CdZn2Ga (P4/mmm, tetragonal), keeping the AuZn2Ga lattice by r2SCAN+SOC (remark: doubtful) => average Fermi velocity 14.05 10⁵ m/s
Ni2AuIn (P4/mmm, tetragonal), keeping the Pd2AuIn lattice by r2SCAN-L (remark: doubtful) => average Fermi velocity 2.561 10⁵ m/s
LaScZn2 (Fm-3m) by vdW-DF3-opt1 => average Fermi velocity 2.592 10⁵ m/s
Hf2ZnN (R-3m), +2.4% biaxial strain in the (0001) plane, other dimensions held by r²SCAN (remark: doubtful) => average Fermi velocity 5.023 10⁵ m/s
Ba2IrCu (R3m, rhombohedral), pressure: 2 GPa by LDA (remark: doubtful) => average Fermi velocity 2.611 10⁵ m/s
indium(III) antimonide (P4/nmm, tetragonal) by r2SCAN+D3(BJ) (remark: doubtful) => average Fermi velocity 5.408 10⁵ m/s
MgGa2 (P6/mmm, hexagonal) by LDA (remark: doubtful) => average Fermi velocity 12.16 10⁵ m/s
L12 TiPd3, +1.5% equibiaxial strain in (111) by AM05 => average Fermi velocity 1.985 10⁵ m/s, E(ε) − E(0) 8.025 meV atom⁻¹, mean biaxial stress (tension positive) 5.802 GPa
Pt2CdGa (P4/mmm) by HSE06 (remark: doubtful) => average Fermi velocity 10.52 10⁵ m/s
AuInPd2 (P4/mmm, tetragonal) by rSCAN (remark: doubtful) => average Fermi velocity 8.445 10⁵ m/s
IrC (P63/mmc, hexagonal), keeping the IrB lattice by WC (remark: doubtful) => average Fermi velocity 3.335 10⁵ m/s
Y2TeSe (R3m, rhombohedral), uniaxial strain ε = +1.5% along [11-20] by BEEF-vdW (remark: doubtful) => average Fermi velocity 2.674 10⁵ m/s
L10 NiFe (P4/mmm) by vdW-DF2 (remark: doubtful) => average Fermi velocity 4.194 10⁵ m/s
CaLa2Zn (P4/mmm, tetragonal), -1.6% equibiaxial strain in (100) by HSE06 (remark: doubtful) => average Fermi velocity 3.302 10⁵ m/s
ScMgAu2 (P4/mmm) by r2SCAN+SOC (remark: doubtful) => average Fermi velocity 6.558 10⁵ m/s
Pd3In (Pm-3m) by PBEsol+SOC (remark: doubtful) => average Fermi velocity 3.481 10⁵ m/s
LaTiNi2 (Amm2, orthorhombic) by optB86b-vdW => average Fermi velocity 2.343 10⁵ m/s
MoCu2 (P4/mmm) by r²SCAN (remark: doubtful) => average Fermi velocity 4.922 10⁵ m/s
MoCu2Al (P2/m, monoclinic), keeping the TiCu2Al lattice by PBEsol (remark: doubtful) => average Fermi velocity 3.527 10⁵ m/s
TiNbAl2 (Fm-3m, cubic), keeping the TiNbRu2 lattice by PBEsol => average Fermi velocity 3.649 10⁵ m/s
InBi (P4/nmm), +2.4% biaxial strain in the (001) plane by LDA => average Fermi velocity 6.731 10⁵ m/s, mean biaxial stress (tension positive) 1.266 GPa
HfTiRu2 (Fm-3m, cubic) by PBEsol+SOC (remark: doubtful) => average Fermi velocity 4.648 10⁵ m/s
LiCu3 (Pmm2, orthorhombic), keeping the PdCu3 lattice by rMS-RPBEl (remark: doubtful) => average Fermi velocity 8.458 10⁵ m/s
ScInCdAl (Pmmm) by r²SCAN (remark: doubtful) => average Fermi velocity 7.801 10⁵ m/s
Ba3La (Pmm2, orthorhombic), keeping the Ba3Sr lattice by r²SCAN (remark: doubtful) => average Fermi velocity 1.796 10⁵ m/s
trigonal BaSi2 (P-3m1), at 2 GPa by TM (remark: doubtful) => average Fermi velocity 5.834 10⁵ m/s
LaYAl2 (P4/mmm, tetragonal) by HSE06 (remark: doubtful) => average Fermi velocity 5.529 10⁵ m/s
BaCaAu2 (P4/mmm, tetragonal) by r²SCAN (remark: doubtful) => average Fermi velocity 4.871 10⁵ m/s
Zr2CuSn (P4/mmm, tetragonal), keeping the Ti2CuSn lattice by optPBE-vdW (remark: doubtful) => average Fermi velocity 3.377 10⁵ m/s
Ca2AgZn (P4/mmm, tetragonal) by r2SCAN+SOC (remark: doubtful) => average Fermi velocity 5.422 10⁵ m/s
Sc2VZn (P4/mmm, tetragonal), keeping the Sc2NbZn lattice by r²SCAN (remark: doubtful) => average Fermi velocity 2.512 10⁵ m/s
TiPtAuLi (I-4m2, tetragonal), keeping the TiPtAuCu lattice by PBEsol => average Fermi velocity 2.189 10⁵ m/s, free-carrier plasma energy averaged over all directions 2.006 eV, ω_p (basal plane) 2.255 eV, unscreened plasma frequency along c 1.379 eV, ρ × λ (directional average) 48.23 10⁻¹⁶ Ω m², basal-plane resistivity scaling figure of merit (ρ_0λ) 40.54 10⁻¹⁶ Ω m²